## HgIn2Ga2Cl6 (P-1, triclinic)
r²SCAN+rVV10 results
ΔHf: -1.03 eV atom⁻¹

## Cs3PdAu2Br9 (P-3m1, trigonal)
r²SCAN+rVV10 results
ΔHf: -1.04 eV atom⁻¹

## BiGaHfO5 (C2/c, monoclinic)
r2SCAN results
ΔHf: -2.41 eV atom⁻¹

## In2GeIBrCl2 (I4mm, tetragonal)
r²SCAN+rVV10 results
ΔHf: -0.73 eV atom⁻¹

## Cs3KCa2F9 (P-3m1, trigonal)
r2SCAN results
ΔHf: -3.23 eV atom⁻¹

## FePt2Cu (P4/mmm, tetragonal)
r2SCAN results
ΔHf: -0.31 eV atom⁻¹

## La3Rh4Ga2 (C2/m, monoclinic)
r2SCAN results
ΔHf: -0.83 eV atom⁻¹

## Na4Cd3(CO3)4(OH)2 (P2_1/c, monoclinic)
r²SCAN+rVV10 results
ΔHf: -1.65 eV atom⁻¹